Computed values

When ZrMoN2 (space group R-3m) (-1.5% biaxial strain in the (0001) plane) is calculated with DFT-PBEsol, the N(E) within ~0.2 eV of E_F is 0.505 states/eV per atom, the strain energy per atom is 6.183 meV/atom and the ⟨σ_∥⟩ (tension positive) is -5.365 GPa.
When MnB₂VO₆ (space group R3̄, no. 148) (+2.25% shear deformation between [112̄0] and [11̄00]) is calculated with vdW-DF-C09, the N(E) within ~0.2 eV of E_F is 0.430 states/eV per atom, the degree of spin polarisation around E_F is 100 %, the highest spin moment of any atom is 4.061 μ_B, the strain energy per atom is 1.405 meV/atom and the shear stress component is 2.269 GPa.
We ran DFT (LDA) on PbZnTe2 (space group R-3m) and found that its N(E) within ~0.2 eV of E_F is 0.243 states/eV per atom and its avg. Fermi velocity v_F is 6.690 10⁵ m/s.
We ran DFT-PBEsol on RhCo4 (space group R-3m) (+1.5% uniaxial strain along [0001], other dimensions held) and found that its N(E) within ~0.2 eV of E_F is 1.272 states/eV per atom, its degree of spin polarisation around E_F is -45.12 %, its highest spin moment of any atom is 1.739 μ_B, its strain energy per atom is 3.108 meV/atom and its uniaxial normal stress (compression negative) is 6.380 GPa.
We ran rev-vdW-DF2 on ordered Sn₀.₂₅Ge₀.₇₅ (space group P3m1, no. 156) and found that its N(E) within ~0.2 eV of E_F is 0.095 states/eV per atom.
We ran WC on a nanosheet of Zr₂SSe₂Te (remark: doubtful) and found that its N(E) within ~0.2 eV of E_F is 0.121 states/eV per atom.
When PtSn4 (space group Ccce) (-3.6% biaxial strain in the (001) plane, other dimensions held) is calculated with rSCAN, the N(E) within ~0.2 eV of E_F is 0.264 states/eV per atom.
When MnCo4Ni3 (space group P-4m2) (-2% uniaxial strain along [001]) is calculated with DFT-PBE, the N(E) within ~0.2 eV of E_F is 1.006 states/eV per atom, the highest spin moment of any atom is 3.005 μ_B, the strain energy per atom is 2.306 meV/atom and the uniaxial normal stress (compression negative) is -3.019 GPa.